Simulation summary

Crystal & Symmetry & System & Theory & Remark & Isotropic ¹⁷⁷Hf hyperfine coupling a [MHz] & Axial ¹⁷⁷Hf hyperfine coupling b (A∥ = a + 2b) [MHz] \\
\hline
monoclinic hafnium oxide & No. 14 & lanthanum dopant on a hafnium site (LaHf), charge +1, spin 1, about C1 symmetry, nucleus: Hf with 7 O at 2.04 to 2.18 Å, 2.04 Å from the atom with the most spin & r²SCAN on HSE06 geometries & a lower, rearranged state exists; the isotropic part lacks core polarization & -12.0 & 0.30 \\